Calculated properties

## adsorbate-free Rh(111) surface, ordered monolayer of the phosphonic acid C11H25O3P (R-PO(OH)2 → RPO3H* + ½ H2, R = undecyl), 3.22 molecules/nm², 1 per cell
rev-vdW-DF2 results
remark: not checked against measurements
ΔE$_{rxn}$ per molecule (vs uncoated surface + gas, negative if favourable): -2.29 eV
area-normalised energy of reaction between the uncoated substrate and the vapour (negative when exothermic): -7.4 eV/nm²
work function of the bare surface: 5.46 eV